The (201) surface of CdCl2 (cadmium(II) chloride) (C2/m) (against: Si) was studied in band alignment (HSE06, as a correction to r²SCAN+rVV10), where its electron barrier height Φ_e from silicon calculated with the HSE06 hybrid functional equals -0.59 eV, its HSE06 hole injection barrier from silicon equals 3.87 eV and its min(CBO, VBO) vs. Si (HSE06) equals -0.59 eV.